| Formula | Space group | Case | Functional | Remark | Result |
|---|---|---|---|---|---|
| NbMoVS6 | Cm, #8 | two-dimensional structure, 1 layer | optB88-vdW | - | ionization energy 6.1 eV |
| Ga5N3SeS2 | Pmm2, #25 | - | PET-OMAD-S (machine-learned potential) | - | volume 15 Å³ per atom |
| 9R-BaRuO3 | R-3m | As substituting for Ru (site 2 of 2), 1 in 6 | optPBE-vdW | doubtful: it includes the strain energy of another functional's geometry | substitution energy 0.4 eV |
| Hf4C3Sb | P63/mmc, #194 | P substituting for C (site 1 of 2), 1 in 18 | HSE06 | doubtful | density of states within about 0.4 eV of the Fermi level 0.315 states/eV per atom |
| Ta2CSi | P63/mmc, #194 | neutral Ta vacancy defect, 32-atom cell, from the pure elements | MACE-MPA-0 (machine-learned potential) | - | formation energy 3.7 eV |
| B2 RuTi | Pm-3m, #221 | Na substituting for Ti, 1 in 16 | HSE06 | doubtful: it includes the strain energy of another functional's geometry | substitution energy 4.2 eV |
| GaMoNbTi | P4mm, #99 | neutral Ti on the Nb site, 32-atom cell | r2SCAN+SOC | - | density of states within about 0.4 eV of the Fermi level 0.500 states/eV per atom |
| V2SrP4O14 | P-1, #2 | N substituting for P (site 1 of 2), 1 in 8 | HSE06 | doubtful: it includes the strain energy of another functional's geometry | substitution energy 9.9 eV |
| titanium monosilicide (010) | Cmmm, #65 | 10.3 Å film | LDA | - | work function 3.9 eV |
| Ga2InAuLa | - | (100)-oriented slab, about 9 Å thick ({100} on the underlying tetragonal axes), with Sn for the outermost Ga | GGA-PBEsol | - | mean distance to the nearest neighbour 2.759 Å; height between the outermost atoms 7.616 Å; distance from a replaced site to the nearest atom of the rest of the film 2.686 Å |
| ordered Hf0.5Zr0.5S1.75Te0.25 | Pm, #6 | Cl substituting for S (site 3 of 7), 1 in 14 | rVV10 | - | density of states within about 0.4 eV of the Fermi level 0.297 states/eV per atom |
| Ga2CuMg6 | P-62m, #189 | neutral Ga vacancy defect, 27-atom cell, from the pure elements | mBEEF | doubtful: it includes the strain energy of another functional's geometry | formation energy 0.9 eV |